DFT results

| Crystal | Space group | System | Theory | Remark | Result |
|---|---|---|---|---|---|
| splitting of surface-bound N2H4 into surface-bound NH2NH and H on the ruthenium (10-15) surface already carrying 1.8 ethylcyclopentadienyl ligands per square nanometer | - | cell cross-section 1.69 nm^2 | r2SCAN+rVV10//rev-vdW-DF2 | not checked against measurements | reaction energy at infinite separation of the adsorbed species -1.12 eV |
| W | Im-3m | randomly placed Rh atoms on W sites, 12.0 per 100 lattice sites | r2SCAN on PBEsol geometries | - | approximate W share of the projected DOS at the Fermi level 78 %; approximate Rh share of the projected DOS at the Fermi level 22 % |
| (101)-oriented α-cristobalite SiO2 with 4.9 × 10¹⁴ surface NH2 groups/cm² | - | surface O atom (bonded to 2 Si, and to Hf of the adsorbate; 1.4 Å below the adsorbate-free surface's top heavy atom) beside intact adsorbed HfCl4, surface concentration Γ = 0.61 nm⁻² | r2SCAN ΔSCF on r2SCAN+rVV10 geometries | its lab check passed, but had no case like this; one of several forms of this termination; the surface is metastable, as it has a lower form | O 1s BE (vs. E_vac of the adsorbate-free surface, one-point calibration to experiment) 537.10 eV; oxygen 1s core-electron binding energy shift (ΔCEBE) from the same level in the substrate 0.75 eV; O 1s BE shift from the substrate line (initial-state part only) 1.06 eV; final-state contribution to the O 1s core-level shift relative to the substrate peak -0.31 eV |
| In-Ga-Zn oxide (amorphous, 1:2:1 metal atomic ratio) | - | O atom (bonded to 1 In and 2 Ga; 3.30 Å from the defect) at an O vacancy holding one H (charge -1; as H on metal; the missing O was bonded to 1 In, 1 Ga and 1 Zn; nearest metals Ga at 1.8 Å, Zn at 2.1 Å, In at 2.6 Å, Zn at 3.0 Å and Ga at 3.2 Å) | HSE06 on r2SCAN geometries | such values missed their lab check; a learned potential made the glass; it may ionize in a larger cell; metals trap two of the electrons, and in HSE06 such forms are almost never as stable as charge +1 | ¹⁷O QCC (C_Q) 5.85 MHz |
| aqueous-phase scission of the silicon–oxygen bond in SiF3-OSiH3 (a molecular model for SiO2) by HF | - | 1 extra explicit H2O, 1 M etchant, associative mechanism | PBE0-D3(BJ)/SMD//B3LYP-D4 | this method missed its lab check; the change with temperature is unreliable | log10 k (Eyring, per bond, k in s⁻¹, 80 °C, 1 M etchant) 1.9 |
| t-Hf0.5Zr0.5O2 (100) slab in vacuum (P42/nmc, 8 cation layers) | - | indexed with a = 3.6 Å, b = 3.6 Å, c = 5.2 Å, alternating Hf/Zr planes, -3% in-plane biaxial strain, unpassivated | one-shot HSE06 on r2SCAN+rVV10 orbitals and geometries | not checked against measurements; the film left that phase as it relaxed, and what it became depends on the search; the k-mesh can miss a band edge | ionisation energy I (mean of top and bottom faces) 6.84 eV; E_vac − E_CBM averaged over both faces 1.90 eV |
| near-interface C_O plus H in an a-Al2O3/a-InGaZnO4 stack | - | 1.2 angstroms inside the InGaZnO4 (amorphous) from interface 1 | HISS | one site in one model; one charge is only metastable; the glass itself may hold the carrier; the passivant doesn't stay bonded at the defect; includes a wider rearrangement of the stack; an unsure charge correction; its depth differs with its charge; the same calculation in HSE06 missed its lab check | (+7/+6) charge transition level above the VBM of amorphous InGaZnO4 3.95 eV |
| monoclinic ZrO2 | - | complex formed by nitrogen substituting for oxygen and lanthanum substituting for zirconium (N(O)–La(Zr)), charge -1, spin 1/2, on the O site with 4 Zr at a mean 2.21 Å, about C1 symmetry, nucleus: Zr with 6 O at 2.05 to 2.36 Å and 1 N at 2.19 Å, 2.19 Å from the atom with the most spin | HSE06 | this charge is never the stable one; the isotropic part lacks core polarization | b(⁹¹Zr) (axial hf coupling, A∥ = a + 2b) -1.10 MHz |
| MgCp2 adsorbed on fluorinated bixbyite Y2O3(111), with 3.1 bridging F per nm² | - | molecularly adsorbed at 0.52 per nm² | r2SCAN+rVV10 | not checked against measurements; partly dissociated, with a bond stretched by over 18% | binding energy to the surface (negative if bound) -2.05 eV |
| the gas-phase ligand exchange GaF3 + SiH2I2 → GaF2I + SiH2FI | - | - | r2SCAN-D4//ωB97X-D3(BJ) | not checked against measurements | enthalpy change of the reaction at 298 K -105.5 kJ mol⁻¹ |
| Al vacancy near the interface of Al0.5Ga0.5N strained in-plane to the GaN(0001) lattice | - | 6.0-Å depth in Al0.5Ga0.5N relative to interface 2, where Al0.5Ga0.5N meets the (000-1) N-face of GaN, 4 bonds to N | HSE06 | one site in one model | total spin magnetisation in charge state -3 0.00 μB; minimum nitrogen–nitrogen separation across the vacancy in the -3 charge state 3.54 Å |
| reaction Pt(CH2CHCH2)2* → Pt(CH2CHCH2)* + CH2CHCH2* on Si-terminated PtSi(011) (axes b < a < c) precovered with 3.8 CH2CHCH2 per nm² | - | cell cross-section 1.58 nm^2 | rev-vdW-DF2 | this method missed its lab check on clean surfaces' barriers; the layer rearranges into a higher form than its reference, and a lower one may exist; any barrier to entering the layer is left out; no saddle, and the path may rise further | apparent activation energy along the proposed path, relative to the reactant in the gas phase -1.92 eV |
| amorphous In-Ga-Zn oxide (In:Ga:Zn = 1:1:2) | - | Zn atom (bonded to 3 O; to 4 O without the defect; 2.27 Å from the defect) at an O vacancy (charge 0; the missing O was bonded to 2 In, 1 Ga and 1 Zn; nearest metals Ga at 1.6 Å, In at 1.9 Å, Zn at 2.3 Å, In at 2.7 Å and Ga at 3.0 Å) | r2SCAN | such values missed their lab check; a learned potential made the glass; includes a lasting rearrangement of the glass | ⁶⁷Zn quadrupole coupling constant (C_Q) 39.3 MHz; asymmetry η_Q of the quadrupole coupling tensor 0.16 |
| bare Ta(110) | - | ordered monolayer of the carboxylic acid C12H24O3 (R-COOH → RCOO* + ½ H2, R = 11-hydroxyundecyl), 4.35 molecules per nm², 1 per cell | rev-vdW-DF2 | a carboxylate has bent over, and binds through its carbon too | no. of gauche bonds in tails 0 per cell; mean number of surface anchoring bonds 9 per molecule; mean bond length between adsorbate O and surface Ta 2.32 Å; mean bond length between adsorbate C and surface Ta 2.50 Å |
| sinoite (Si2N2O) | - | nickel substituting for silicon (Ni(Si)), net magnetization 5 μB (q = +1), 4 μB (q = 0) | HSE06 + one-dimensional multiphonon theory | the spin is unsure; near or past the s-wave limit, so it only shows fast capture; such values missed their lab check badly, and real capture can be far faster | hole trapping cross-section at 300 K, direct multiphonon mechanism, trap charge 0 before capture 1.3e-14 cm²; hole trapping cross-section at 150 K, direct multiphonon mechanism, trap charge 0 before capture 1.9e-14 cm²; hole trapping cross-section at 450 K, direct multiphonon mechanism, trap charge 0 before capture 1e-14 cm²; C_p (300 K, direct multiphonon capture, defect charge q = 0 before capture) 9.9e-08 cm³/s; apparent activation energy E_σ for hole capture at charge 0, from the cross-section near 300 K -0.02 eV |
| [Ta(C6H10NO4)(OH)2(H2O)](aq) | - | distorted pentagonal bipyramidal, singlet, ligand bound by 2 alcohol O, 1 amine N and 1 carboxyl O; ligand, in any protonation state: bicinate | ωB97M-V/SMD//B3LYP-D4 with no outer waters | - | lowest Wiberg bond order from Ta to the ligand's alcohol O 0.82; highest Wiberg bond order from Ta to the ligand's alcohol O 0.85; Ta–ligand Wiberg bond order (carboxyl O donor) 0.44; WBI(Ta–N_amine) 0.35; smallest Ta–O(hydroxide) Wiberg bond index (WBI) 0.82; greatest Wiberg bond index from Ta to a hydroxido ligand 0.83 |
| tin–oxygen bond rupture by H2O2 in water, with the oxygen–oxygen bond preserved, for the SnF3–OSi(OH)3 cluster representing tin silicate | - | with 3 extra explicit water molecules and 1 M etchant, route where the new group first attaches to the metal | LC-ωPBE-D3(BJ)/SMD//B3LYP-D4 | this method missed its lab check; the metal has fewer neighbors than in many solids, so may react far more easily than its film; the metal may hold too few waters; ωB97M-V's barriers on metals are below measured ones; forms with a further bridge, which can be much lower, were left out | Gibbs free energy of activation ΔG‡ at 25 °C for the greatest climb from the reactants or any previously reached minimum 70.9 kJ mol⁻¹; log10 k (Eyring, per bond, k in s⁻¹, 25 °C, 1 M etchant) 0.4 |
| α-AlF3(01-12) with one added AlF3 unit | - | reaction Al(N2H4)* + 3 F* → AlF3(N2H4)(g) at the added Al atom (originally bonded to 5 F), 1.92 nm² cell | r2SCAN+rVV10 | not checked against measurements; a state may be metastable | desorption energy of the volatile etch product 3.85 eV |
| the gas-phase protolysis AlH(CH3)2 + CH3CH2OH → AlH(CH3CH2O)(CH3) + CH4 | - | - | PBE0-D3(BJ)//ωB97X-D3(BJ) | the same calculation in ωB97M-V missed its lab check on activation energies | enthalpy of activation at 298 K (singlet pathway, from separated reactants) -31.8 kJ mol⁻¹ |
| In-Ga-Zn oxide (amorphous, 5:1:6 metal atomic ratio) | - | Ga atom (bonded to 4 O; 2.42 Å from the defect) at an O vacancy with one H 2.7 Å away (charge -1; as H on metal; the missing O was bonded to 2 In and 2 Zn; the metals nearest to the vacant site are In at 1.7 Å, Zn at 1.9 Å, In at 2.0 Å, Zn at 2.7 Å and Ga at 3.6 Å) | r2SCAN | such values missed their lab check; a learned potential made the glass; it may ionize in a larger cell; metals trap two of the electrons, and in HSE06 such forms are almost never as stable as charge +1 | ⁷¹Ga quadrupolar coupling constant C_Q -12.8 MHz; asymmetry η_Q of the quadrupole coupling tensor 0.39 |
| Ga-doped wurtzite CdSe (P6₃mc) with Ga on 2.78% of the Cd sites (4.9×10²⁰ cm⁻³) | - | neutral dopant repeated periodically, cell clamped at the dopant-free r2SCAN+rVV10 lattice, SO coupling ignored | TASK on r2SCAN geometries | the same calculation in HSE06 missed its lab check | Burstein–Moss shift of the undoped host at the same electron concentration in the rigid-band approximation 1.101 eV; rigid-band electron optical effective mass of the undoped host at equal carrier density 0.341 m_e; unscreened plasma energy of the undoped host in the rigid-band approximation at the same electron concentration 1.41 eV |
| a single Fe adatom at a B step (with a triangular microfacet) of Pd(111) | - | - | transition-state theory on PBEsol | the same calculation in r2SCAN+rVV10 missed its lab check on barriers; the adatom is metastable, as it's lower once it enters or rearranges the surface; the prefactor is assumed, and may be tenfold off | rate constant k(25 °C) per path for descent of the step by the exchange mechanism 4.7e+10 s⁻¹; rate constant k(100 °C) per path for descent of the step by the exchange mechanism 1.1e+11 s⁻¹ |
| a-HfO2 with OH coverage of 6.7 nm⁻² | - | Cl atom (bonded to Hf of the surface) of reacted SiH3Cl (split into SiH3 (on O) and Cl (on Hf)), surface concentration Γ = 0.84 nm⁻² | HSE06 ΔSCF on r2SCAN+rVV10 geometries | not checked against measurements; one small patch, and a learned potential made the glass; other products may be lower | Cl 2p3/2 binding energy minus that of Cl bonded to Si in gaseous SiH3Cl -3.41 eV |
| GaF3(01-12) at its sixfold site | - | reaction Ga(Me2amd)* + F* + H(Me2amd)(g) → Ga(Me2amd)2* + HF(g) (Me2amd = N,N'-dimethylacetamidinate) at a top Ga atom (originally bonded to 6 F), 2.01 nm² cell | r2SCAN+rVV10 | not checked against measurements; a state may be metastable | ΔE_uptake of the ligand 0.40 eV |
| amorphous InZnO_x (In/Zn = 2/1) | - | O atom (neighbours Zn at 2.02 Å (which has 4 O), In at 2.10 Å (5 O), In at 2.14 Å (4 O), In at 2.19 Å (6 O)), quenched structure 6, no defects, broadening of 1 eV, energy axis shifted so the ZnO peak matches experiment | r2SCAN with half a core hole | not checked against measurements; a learned potential made the glass | σ_peak (O K-edge absorption, 1st of 2 peaks) 1.04 Mb; O K-edge XAS peak cross-section (peak 2 of 2) 1.25 Mb |
| reaction Ti(C6H6)2* → Ti(cyclo[CCHCHCHCHCH])(C6H6)* + H* on Si/Ti-terminated Ti5Si3(0001) | - | - | optB88-vdW//rev-vdW-DF2 | this method puts whole depositions too far uphill; the program warned about an electronic state | reaction energy at infinite separation of the adsorbed species -2.42 eV |
| aqueous-phase [Ce(H2PO4)2(H2O)6]+ | - | square antiprismatic, doublet, ligand bound by 2 phosphoryl O, protonated at phosphoryl O ×4; ligand, in any protonation state: phosphate | B3LYP-D4/C-PCM with no outer waters | - | highest harmonic frequency 3838 cm⁻¹ |
| aqueous-phase scission of the aluminum–arsenic bond in Al(OH)2(H2O)-AsH2 (a molecular model for AlAs) by HBr | - | 3 more waters included explicitly, 1 mol dm⁻³ etchant with its components already associated, proceeds directly with no adduct | B3LYP-D4/C-PCM | this method missed its lab check; the metal has fewer neighbors than in many solids, so may react far more easily than its film; the metal may hold too few waters; ωB97M-V's barriers on metals are below measured ones | ΔG at 25 °C from the lower to the upper of the two points defining the ωB97M-V barrier 26.2 kJ mol⁻¹ |
| C on Si's site near the interface of SiO2 on 4H-SiC(1-100) | - | 1.3 Å into the 4H-SiC from interface 2, at a site bonded to 3 C + 1 O | HSE06 | one site in one model | total spin magnetisation in charge state 0 0.00 μB; shortest interatomic distance from the C atom to a bonded neighbour, O, charge state 0 1.435 Å; IAO charge on the carbon atom (q = 0) 0.28 e |
| (211) TiC surface | Fm-3m, #225 | Ti-terminated side of a relaxed 15.9 Å, 1×1 slab whose other side ends in C, cut splitting one plane between the faces, Ti at 0.86 Å depth below the outermost atom | r2SCAN | may depend on the slab's thickness; r2SCAN probably overstates the clean faces' magnetism; the clean faces are a reconstruction, which may need heat to form | outward displacement from the ideal bulk position -0.14 Å; in-plane displacement from the bulk position 0.05 Å; QTAIM atomic charge 1.25 e; shortest Ti-C interatomic distance 2.016 Å; local magnetic moment 0.54 μB |
| amorphous GaZnO_x (Ga/Zn = 2/1) | - | Ga atom (bonded to 4 O; 1.89 Å from the defect) at an O vacancy (charge +2; the missing O was bonded to 3 Ga; nearest metals Ga at 1.9 Å, Ga at 1.9 Å, Ga at 2.1 Å, Ga at 3.2 Å and Zn at 3.5 Å) | r2SCAN | such values missed their lab check; a learned potential made the glass; includes a lasting rearrangement of the glass | ⁷¹Ga quadrupolar coupling constant C_Q 12.4 MHz; asymmetry η_Q of the quadrupole coupling tensor 0.51 |
| bare (10-10) β-Si3N4 | - | Cl atom (bonded to Si of the surface) of reacted HCl (split into Cl (on Si) and H (on N)), surface concentration Γ = 0.76 nm⁻² | r2SCAN+rVV10 | other products may be lower | Cl–Si bond length to the surface 2.04 Å; vertical distance above the highest heavy atom of the adsorbate-free surface 2.5 Å |